With hybrid DFT (HSE06), we obtain for BeAl2SiN4 in I-42m a calculated minimum vertical gap between the valence and conduction bands of 4.69 eV, a crystallographic density Dx of 3.26 g/cm³ and an energy relative to competing phases of 53 meV atom⁻¹.